[r2SCAN meta-GGA] tetragonal AgNiBa₂N (P4/mmm): volume per atom = 24.0 Å³ per atom
[r2SCAN meta-GGA] orthorhombic BiAuAg₂ (Cmcm): Ag 4d orbital occupancy per atom = 9.9, occupied Ag 4d band center relative to the Fermi level = -4.79 eV, Au 5d orbital occupancy per atom = 9.7, occupied Au 5d band center relative to the Fermi level = -4.51 eV, Bi 6s orbital occupancy per atom = 1.9, occupied Bi 6s band center relative to the Fermi level = -11.09 eV
[r²SCAN+rVV10] triclinic C₁₂H₁₃N₃O (P1̄): N 2p orbital occupancy per atom = 3.5, occupied N 2p band center relative to the valence band maximum = -5.20 eV
[r2SCAN meta-GGA] Sr2ZnAsN (P21/m): C44 = 34.6 GPa, C55 = 30.8 GPa, C66 = 36.4 GPa, C15 = 4.5 GPa, C25 = 1.6 GPa, C35 = 7.3 GPa
[HSE06 hybrid DFT] monoclinic Eu₃P₃N₇ (P2/c): calculated E_g^dir = 2.36 eV
[r²SCAN+rVV10] LiCeTe2 (R-3m): in-plane (ab) electron effective mass = 1.4 m_e, electron effective mass along c = 1.1 m_e
[r2SCAN meta-GGA] monoclinic Ag₄Ca₂Sr₃ (C2/m): shear elastic modulus = 10.5 GPa, Young's modulus E = 27.8 GPa, Poisson ratio (ν) = 0.32, mass density = 4.42 g/cm3, bulk modulus of elasticity = 23.6 GPa, universal elastic anisotropy (A_U) = 1.8
[r2SCAN meta-GGA] orthorhombic NiSbAs (Pmn2₁): Ni 3d orbital occupancy per atom = 8.8, occupied Ni 3d band center relative to the Fermi level = -2.66 eV, Sb 5s orbital occupancy per atom = 1.7, occupied Sb 5s band center relative to the Fermi level = -9.54 eV, Sb 5p orbital occupancy per atom = 3.2, occupied Sb 5p band center relative to the Fermi level = -3.62 eV
[r2SCAN meta-GGA] tetragonal GaNi₄Mn₃ (I4/mmm): CIE L* = 74, colour parameter a* = -1, CIELAB b* = 5, C* = 6
[r2SCAN meta-GGA] hexagonal Co₁₉Pr₅B₆ (P6/mmm): formation energy from the elements = -0.14 eV per atom
[r2SCAN meta-GGA] rhombohedral Cs₃TeO₃F₃ (R3): volume per atom = 21.6 Å³ per atom
[r²SCAN shifted to the HSE06 gap] orthorhombic GaScMgS₄ (Imma): RI at 589 nm (along a) = 2.57, index of refraction along b at a wavelength of 589 nm = 2.65, n_c(589 nm) = 2.60